Calculated properties

Compound & Space group & Case & Functional & Remark & Result \\
\hline
Si-O bond breaking by H2O, with assistance from NH3, in the water-solvated Si(OSiH3)3-OSiH3 cluster model of SiO2 & - & extra explicit waters: 3, etchant: 1 M, mechanism: associative & r²SCAN-D4/SMD//B3LYP-D4 & this method missed its lab check; the change with temperature is unreliable & log10 of the Eyring rate per bond in s⁻¹ (80 °C, 1 mol/L of etchant) 1.0 \\
cubic diamond (carbon) & - & substitutional Be atom neighboring a substitutional B atom, charge -1, atom: Be with 3 C at 1.60 Å and 1 B at 2.02 Å, part of the defect & r²SCAN ΔSCF & such values missed their lab check, which had only other elements; one k-point can split like atoms by about 0.3 eV; functionals differ on Be's initial-state shifts & initial-state part of the Be 1s shift (relative to Be on C's site at charge -2) 2.99 eV; final-state (screening) part of the Be 1s shift (relative to Be on C's site at charge -2) -0.02 eV \\
an O vacancy near the interface of amorphous Al2O3 on monolayer MoS2 & - & 4.8 Å into the amorphous Al2O3 from interface 2, at a site bonded to 3 Al & TASK & one site in one model; one charge is only metastable; a lower structure may be missing; the same calculation in HSE06 missed its lab check & transition level above valence band of monolayer MoS2 (+2/+1) 3.32 eV \\
Ir(CH2CHCH2)(CO)3 on CH2CHCH2-precovered Ir(111) (3.1 CH2CHCH2/nm²) & - & cell cross-section 1.61 nm^2 & rev-vdW-DF2 & a bond is so stretched that an adsorbate may be little more than its pieces; a ligand is bound by another atom than usual & net Bader charge on the adsorbate -0.69 e; work function change on adsorption 0.26 eV; highest harmonic wavenumber of the adsorbate 3143 cm-1 \\
amorphous In-Ga-Zn oxide (In:Ga:Zn = 1:1:2) & - & O atom (of a hydroxyl; neighbours Zn at 1.90 Å (which has 4 O), Zn at 2.06 Å (4 O), In at 2.32 Å (6 O); H at 1.008 Å; 1.01 Å from the defect) at interstitial H (charge +1; as a hydroxyl; nearest metals Zn at 2.4 Å, Zn at 2.6 Å, Zn at 2.8 Å, Ga at 2.9 Å and In at 3.0 Å) & LAK on r²SCAN geometries & such values missed their lab check; a learned potential made the glass; includes a lasting rearrangement of the glass & quadrupole coupling C_Q of ¹⁷O -3.99 MHz; field-gradient asymmetry η 0.13 \\
hydroxylated α-cristobalite SiO2(101) (single silanols, 4.9 OH/nm²) & - & reaction O-SiHMe(OEt)* + H2O → O-SiHMe(OH)* + EtOH (co-reactant's ligand exchange; following O-H* + SiHMe(OEt)2 → O-SiHMe(OEt)* + EtOH; the grafted Si is bonded to one O of the surface), slab area 1.63 nm² per cell & transition-state theory on rev-vdW-DF2//r²SCAN+rVV10 & r2SCAN+rVV10 missed its lab check on barriers; a higher saddle may lie on the way & log10 of the rate constant of crossing the barrier in s⁻¹ (from the adsorbed state, 300 °C) 2.2; log10 of the rate constant of crossing the barrier in s⁻¹ (from the adsorbed state, 400 °C) 3.5 \\
anosovite-type tritantalum pentanitride & - & Pt substitutional on Ta, site 8f (6 N, ⟨d⟩ = 2.09 Å), chemical potentials of the pure elements & r²SCAN with HSE06 band edges & not checked against measurements & formation energy with Fermi level in mid gap 7.29 eV; most stable charge with Fermi level in mid gap -1 e \\
Si(110), with one H on each top Si atom & - & etch step (*Si)(*SiH)Si(OH)2 + H2O(g) + H2O(g) → (*Si)Si(OH)3 + *SiH2 + H2O(g) (H2O breaking the Si-Si chain bond, with a second H2O as the proton's relay; once the site has reacted with 1 H2O), 1.25 nm² cell & rev-vdW-DF2//r²SCAN+rVV10 & r2SCAN+rVV10 missed its lab check on barriers & activation barrier (from the adsorbed state) 1.85 eV; transition-state energy (relative to the separated reactants) 0.88 eV; reverse barrier (from the adsorbed products) 1.23 eV \\
adsorbate-free Ag(111) & - & reaction TiCl4 → TiCl3* + Cl* (dissociative adsorption), periodic surface cell, 1.15 nm² & r²SCAN+rVV10 & a structure isn't fully relaxed & Ti-Cl distance at the transition state (a bond that the reaction breaks) 3.22 Å; lower bound on the transition state's imaginary frequency 85 cm-1 \\
Na substituting for W in amorphous W36Si14N50 & - & mean across local environments, one per site & r2SCAN & not checked against measurements; a learned potential made the glass & substitution energy (against bulk Na and bulk W) -0.11 eV \\
the gas-phase dissociation CoCp(CO)(thf) → Co(CO)(thf) + Cp & - & thf: tetrahydrofuran & r²SCAN-D4//ωB97X-D3(BJ) & not checked against measurements; a ground state's spin is unsure & bond dissociation energy at 0 K 2.88 eV \\
reactant complex of the gas-phase protolysis Hf(N(CH3)2)3Cp + N2H4 → Hf(N(CH3)2)3(NH2NH) + CpH & - & S = 0 & PW6B95-D3(BJ)//ωB97X-D3(BJ) & not checked against measurements & enthalpy at 298 K relative to the separated reactants -39.8 kJ/mol \\
a-SiOₓ, x = 1.75, with a single Ni interstitial & - & E_F at midgap & HSE06 on r²SCAN geometries & not checked against measurements; the glass is a bond-switching model & most stable charge state 0.00 e \\
rutile titania & #136 & Tc substitutional on Ti, charge -1, spin 1, about D2h symmetry, nucleus: O with 3 Ti at 1.92 to 2.02 Å, 3.5 Å from the atom with the most spin, mean of 4 alike & HSE06 & - & isotropic ¹⁷O hyperfine coupling a 0.44 MHz; axial ¹⁷O hyperfine coupling b (A∥ = a + 2b) -0.15 MHz; quadrupole coupling eQVzz/h of ¹⁷O 1.79 MHz; field-gradient asymmetry η 0.84; net spin on the atom (in its Voronoi cell) -0.001 electrons; net p spin on the atom (in its PAW sphere) -0.001 electrons \\
amorphous InGaZnO4 with 6.9 OH groups/nm² & - & Cl atom (in Cl2HOSi; bonded to Si; one of 2 alike) of the adsorbed product of the step O-SiCl3* + H2O → O-SiCl2(OH)* + HCl (earlier: SiCl4 binds at O-H and loses Cl as HCl), 0.86 nm⁻² coverage & r²SCAN ΔSCF on r²SCAN+rVV10 geometries & its lab check passed, but had no case like this; one small patch, and a learned potential made the glass; the surface is metastable, as it has a lower form; the product may have lower forms & core-level Cl 2p3/2 binding energy (from the vacuum level of the adsorbate-free surface, calibrated to one measured line) 205.03 eV \\
amorphous ternary oxide containing gallium and zinc in a mole ratio of 2 to 1 & - & Ga atom (neighbours O at 1.84, 1.90, 2.04 and 2.18 Å; H at 1.55 Å; nearest metal Ga at 2.85 Å; 1.55 Å from the defect) at an O vacancy holding one H (charge -1; as H on metal; the missing O was bonded to 3 Ga; nearest metals Ga at 1.7 Å, Ga at 1.8 Å, Ga at 2.2 Å, Zn at 2.9 Å and Ga at 3.1 Å) & r2SCAN & not checked against measurements; a learned potential made the glass; metals trap two of the electrons; without the cell's charged background, about 0.2 eV higher per unit of positive charge; with the core hole its sign may differ & initial-state Ga 1s binding-energy shift (relative to its element's mean in the defect-free film) -0.11 eV; initial-state Ga 1s binding-energy shift (relative to the same atom without the defect) -0.28 eV \\